r²SCAN+rVV10 gives Li3SmCl6 (space group No. 146) a volume of 21.6 Å³ per atom.

r²SCAN predicts that a neutral missing O atom (V_{O}) in GeSiO4 (space group No. 152) (O-rich) has a defect formation energy of 4.33 eV.

r²SCAN gives MgHfAu4(11-1) surface (space group No. 12) a surface energy of 1.39 J/m².

r²SCAN+rVV10 predicts that Ba6Bi3O2 (space group No. 139) has a net moment of 0.00 μB per atom.

r²SCAN+rVV10 predicts that C4N4Te (space group No. 19) has a lattice energy of 143.9 kJ/mol.

HSE gives In2Ti2O7 (space group No. 227) a calculated band gap of 2.02 eV.

r²SCAN predicts that V7In (space group No. 139) has an elongation of the equilibrium shape of 1, a flatness of the equilibrium shape of 1.11, a share of the equilibrium shape on its main form of face of 20 %, a mean surface energy of the equilibrium shape of 2.13 J/m², a formation energy of a 5 nm particle of 0.235 eV per atom and a sphericity of the equilibrium shape of 0.95.

r²SCAN gives HfTi5C5 (space group No. 12) a net moment of 0.00 μB per atom.

r²SCAN gives cubic perovskite TlMgF3 a bulk modulus of 80 GPa.

r²SCAN+U+V (U and V by linear response) predicts that pyrochlore Hg2Ni2OF6 (element: Ni) has a largest moment of an atom by r2SCAN+U+V of 1.76 μB.

r²SCAN gives Zr3Ni2Zn9 (space group No. 71) a shear modulus of 33 GPa and a Young's modulus of 92 GPa.

r²SCAN gives Ti2Sn(11-20) surface (space group No. 194) a surface energy of 1.46 J/m².